DFT results

Task: estimate the r2SCAN+rVV10 result for a reorganized form of the bare monoclinic ZrO2 (001) facet after removal of 8.4 O/nm² and addition of 2 F in place of each (1.07 nm² cell) (remark: a rebuilt layer, which a real surface needn't reach; from a provisional projection).
Answer: initial-state average ICOHP of the back bonds to O left unbroken, for surface Zr that gains 4 added F neighbours -3.84 eV and avg. ICOHP (Zr–O back bonds, intact), after modification, surface Zr bound to 4 added F -3.83 eV